BeCd4Te5 in I-4, #82 by DFT (PBEsol) → calculated band gap 1.1 eV